First-principles data

1. Al3In4As7 (Imm2, orthorhombic): r2SCAN lattice constant a 4.183 Å, lattice constant b 29.41 Å, lattice constant c 5.901 Å
2. CoFe6MnB4 (Cmm2, orthorhombic): r2SCAN lattice constant a 4.214 Å, lattice constant b 7.219 Å, lattice constant c 7.242 Å
3. ringwoodite (magnesium orthosilicate): r2SCAN lattice constant a 8.062 Å [experimental value: a = 8.071 Å (ringwoodite)]
4. GaAl5N6 (P3m1), C substituting for N (site 5 of 6), 5.56% C: r2SCAN lattice constant a 3.123 Å, lattice constant c 15.14 Å, mean distance from the doped site to its 4 nearest neighbours 1.959 Å, change in volume per atom 0.940 %
5. ZnCd5Se2Te4 (P3m1, trigonal): r2SCAN lattice constant a 4.483 Å, lattice constant c 22.01 Å
6. CuPt5 (P4/mmm, tetragonal): r2SCAN lattice constant a 2.768 Å, lattice constant c 11.50 Å, density 19.58 g/cm³, mean distance to the nearest neighbour 2.703 Å, shortest distance between two atoms 2.638 Å
7. rock-salt ZrN (Fm-3m), Rh substituting for Zr, 1 in 16: r2SCAN lattice constant a 4.598 Å, mean distance from the doped site to its 6 nearest neighbours 2.432 Å, change in volume per atom 0.768 %
8. Y5GeTe4, film with its surfaces parallel to the (001) planes, ca. 9 Å thick: PBEsol lattice constant a 9.563 Å, mean distance to the nearest neighbour 2.895 Å, height between the outermost atoms 6.432 Å
9. WTa2HfC4 (R3m, rhombohedral), vanadium incorporated on the hafnium sublattice (site 1 of 2), with 25% vanadium: r2SCAN lattice constant a 3.147 Å, lattice constant c 61.55 Å, mean distance from the doped site to its 6 nearest neighbours 2.152 Å, change in volume per atom -1.734 %
10. tetragonal WO3 (P4/ncc), Mg substituting for W, 1 in 8: r2SCAN (remark: doubtful: the cells may differ in a second way, such as a distortion that only some of them made, so their differences needn't come from the stated change) lattice constant a 5.482 Å, lattice constant c 7.525 Å, mean distance from the doped site to its 5 nearest neighbours 1.988 Å, change in volume per atom 4.430 %
11. SbAsS3 (Pnma, orthorhombic): r2SCAN+D3(BJ) lattice constant a 11.25 Å, lattice constant b 3.707 Å, lattice constant c 11.29 Å
12. tetragonal SrTiO3 (I4/mcm), Te substituting for Ti, 1 in 8: r2SCAN lattice constant a 5.558 Å, lattice constant c 7.947 Å, mean distance from the doped site to its 6 nearest neighbours 2.101 Å, change in volume per atom 3.005 %
13. Ca3Cu2Mn2As4 (P-3m1): r2SCAN lattice constant a 4.181 Å, lattice constant c 14.94 Å
14. InSc6YN8 (C2/m, monoclinic), Si_N (next to 4 Sc and 2 Y), 1 out of 16: r2SCAN lattice constant a 10.37 Å, lattice constant b 4.641 Å, lattice constant c 9.295 Å, mean distance from the doped site to its 6 nearest neighbours 2.508 Å, change in volume per atom 4.497 %
15. magnesium hexafluorostannate (MgSnF6) (P4/mmm, tetragonal): r2SCAN lattice constant a 4.001 Å, lattice constant c 8.017 Å, density 3.326 g/cm³, mean distance to the nearest neighbour 1.958 Å, mean distance from Mg to its 6 nearest neighbours 2.040 Å
16. ZnPt7Si2 (I4/mmm, tetragonal): r2SCAN lattice constant a 3.959 Å, lattice constant c 19.41 Å
17. chalcopyrite CdSnP2 (I-42d), Au substituting for Sn, 1 in 8: r2SCAN lattice constant a 5.922 Å, lattice constant c 11.50 Å, mean distance from the doped site to its 4 nearest neighbours 2.407 Å, change in volume per atom -1.272 %
18. AuLaSrSTe2 (Cmcm, orthorhombic), K_Sr, 1 out of 6: r2SCAN (remark: doubtful: the cells may differ in a second way, such as a distortion that only some of them made, so their differences needn't come from the stated change) lattice constant a 4.523 Å, lattice constant b 14.73 Å, lattice constant c 10.89 Å, mean distance from the doped site to its 9 nearest neighbours 3.518 Å, change in volume per atom 2.748 %
19. Zr5C4N (C2/m, monoclinic), O_C (site 2 of 2), 1 out of 12: r2SCAN lattice constant a 5.733 Å, lattice constant b 3.309 Å, lattice constant c 13.65 Å, mean distance from the doped site to its 6 nearest neighbours 2.392 Å, change in volume per atom -0.548 %
20. InSnSb (P3m1), Zn substituting for In, 1 in 9: r2SCAN lattice constant a 4.312 Å, lattice constant c 5.445 Å, mean distance from the doped site to its 6 nearest neighbours 3.105 Å, change in volume per atom -1.505 %
21. r-Al2Ti, Pd_Al (next to 8 Al and 4 Ti), 1 out of 16: r2SCAN lattice constant a 3.937 Å, lattice constant c 24.21 Å, mean distance from the doped site to its 12 nearest neighbours 2.796 Å, change in volume per atom -0.435 %
22. SnWS4 (P-3m1, trigonal), P_S (site 3 of 4), 1 out of 24: r2SCAN+D3(BJ) lattice constant a 3.375 Å, lattice constant c 24.49 Å, mean distance from the doped site to its 3 nearest neighbours 2.441 Å, change in volume per atom -0.011 %
23. γ-yttrium disilicate, Sc_Y, 1 out of 8: r2SCAN lattice constant a 4.695 Å, lattice constant b 10.77 Å, lattice constant c 5.550 Å, mean distance from the doped site to its 6 nearest neighbours 2.142 Å, change in volume per atom -1.701 %
24. NiRhLaSi2 (I-4m2, tetragonal), Al_Ni, 1 out of 5: r2SCAN lattice constant a 4.116 Å, lattice constant c 10.15 Å, mean distance from the doped site to its 4 nearest neighbours 2.522 Å, change in volume per atom 1.037 %